formula & space group & theory & frequency of the lowest Γ-point optical mode (negative values denote imaginary frequencies) [cm-1] & average lattice thermal conductivity at 300 K [W/mK] & average lattice thermal conductivity of the isotopically pure crystal at 300 K [W/mK] \\
\hline
Cd2ZnS3 & Cmc21 & r2SCAN & 36.98 & 7.528 & 7.814 \\